Simulation summary

Task: estimate the vdW-DF-C09 result for LuB2C (Pbam).
Answer: density of states within about 0.4 eV of the Fermi level 0.186 states/eV per atom

Task: estimate the DFT (PBEsol) result for Zn substituting for Al (next to 6 Al, 6 Fe and 2 Mn) in MnFe5Al6 (Cmmm) (1 in 18).
Answer: density of states within about 0.4 eV of the Fermi level 1.042 states/eV per atom, spin polarisation near the Fermi level -50.70 %, net spin moment of the cell 15.82 μB and largest spin moment on one atom 2.397 μB

Q: What does HSE06+D3(BJ) give for P substituting for S (site 2 of 4) in Hf4S4SeTe3 (P3m1) (1 in 12)?
A: The density of states within about 0.4 eV of the Fermi level is 0.139 states/eV per atom.

Task: estimate the DFT (r2SCAN) result for Y3NiGa3Sn2 (P31m).
Answer: density of states within about 0.4 eV of the Fermi level 0.440 states/eV per atom

Task: estimate the MS-PBEl result for a neutral K self-interstitial (K_i) in F6HgKLi (P312) (27-atom cell) (remark: doubtful: the average over energy may be far from the value at the Fermi level itself, and can even change the other way).
Answer: density of states within about 0.4 eV of the Fermi level 0.574 states/eV per atom

Q: What does HSE12s give for MoSi4Ta7 (Imma) (far pair)?
A: The density of states within about 0.4 eV of the Fermi level is 0.481 states/eV per atom.

Q: What does DFT (LDA) give for the neutral Zn vacancy (V_Zn) in Ga4Y3Zn4 (C2/m) (33-atom cell)?
A: The density of states within about 0.4 eV of the Fermi level is 0.375 states/eV per atom.

Q: What does DFT (PBEsol) give for Ga at the Co position (Ga_Co) in CoMnRhSi (F-43m) (1 in 8)?
A: The density of states within about 0.4 eV of the Fermi level is 0.443 states/eV per atom, the spin polarisation near the Fermi level is 10.64 %, the net spin moment of the cell is 39.84 μB and the largest spin moment on one atom is 3.322 μB.

Q: What does SCAN+rVV10 give for CoRu5W2 (Amm2)?
A: The density of states within about 0.4 eV of the Fermi level is 0.867 states/eV per atom.

Q: What does DFT (r2SCAN) give for the neutral Sc vacancy (V_Sc) in AlInScY (F-43m) (32-atom cell)?
A: The density of states within about 0.4 eV of the Fermi level is 0.509 states/eV per atom.

Task: estimate the mBEEF result for a neutral Pt self-interstitial (Pt_i) in Ge2PtZr6 (P31m) (27-atom cell).
Answer: density of states within about 0.4 eV of the Fermi level 0.844 states/eV per atom

Task: estimate the hybrid DFT (HSE06) result for NOSc2 (R-3m).
Answer: density of states within about 0.4 eV of the Fermi level 0.214 states/eV per atom

Task: estimate the AM05 result for the neutral Ge vacancy (V_Ge) (site 2 of 7) in C3Ge7Si4 (R3m) (42-atom cell).
Answer: density of states within about 0.4 eV of the Fermi level 0.136 states/eV per atom

Task: estimate the r2SCAN+D4+SOC result for Ag2Au3Sr (P6/mmm).
Answer: density of states within about 0.4 eV of the Fermi level 0.371 states/eV per atom

Task: estimate the DFT (r2SCAN) result for Ga at the Al position (Ga_Al) (site 3 of 3) in AgAl4Au3Sr2 (C222) (1 in 12).
Answer: density of states within about 0.4 eV of the Fermi level 0.444 states/eV per atom

Q: What does SOGGA give for Ge3La2Rh4Si (P-4m2)?
A: The density of states within about 0.4 eV of the Fermi level is 0.614 states/eV per atom.